First-principles data

corundum (Al2O3), Rh substitutional on Al (Rh_Al), net spin 2 μB at charge -2 and 1 μB at charge -3; HISS (remark: one charge is never the lowest (negative U); a lower electronic state was found; such values missed their lab check); Franck–Condon energy EFC in final charge state -2, from the ground-state geometry of initial charge state -3: 2.97 eV; Franck–Condon energy EFC in final charge state -3, from the ground-state geometry of initial charge state -2: 2.04 eV
monoclinic HfO2 in P21/c, Cd substitutional on Hf (Cd_Hf), net spin 2 μB at charge +2 and 1 μB at charge +1; HSE06 (remark: the same atoms are lower as another defect; from an extrapolated curve; such values missed their lab check); Franck–Condon energy EFC in final charge state +2, from the ground-state geometry of initial charge state +1: 0.98 eV; Huang–Rhys factor S for relaxation in charge state +2 from the geometry of charge state +1: 31
Si, interstitial N atom (N_i), net spin 0 μB at charge +1 and 1 μB at charge 0; DD-r2SCAN (remark: such values missed their lab check); Franck–Condon energy EFC in final charge state +1, from the ground-state geometry of initial charge state 0: 0.16 eV; Huang–Rhys factor S for relaxation in charge state +1 from the geometry of charge state 0: 8.0; effective vibrational quantum ħΩ at charge +1 along the generalized coordinate Q between charge states +1 and 0: 20 meV; Franck–Condon energy EFC in final charge state 0, from the ground-state geometry of initial charge state +1: 0.10 eV; Huang–Rhys factor S for relaxation in charge state 0 from the geometry of charge state +1: 4.3; effective vibrational quantum ħΩ at charge 0 along the generalized coordinate Q between charge states +1 and 0: 24 meV
β-Ga2O3, interstitial C atom (C_i), net spin 1 μB at charge +3 and 0 μB at charge +2, in a metastable form at charge +2; r2SCAN (remark: one charge is never the lowest (negative U); from an extrapolated curve; such values missed their lab check); Franck–Condon energy EFC in final charge state +2, from the ground-state geometry of initial charge state +3: 1.76 eV